Task: estimate the DFT (PBE) result for Sc8Ru4Rh3 in Pm-3m.
Answer: mass per unit volume 6.74 g/cm3, decomposition energy (negative if stable) 16 meV/atom, cohesive energy 5.84 eV per atom and density of states at the Fermi level 0.49 per eV per atom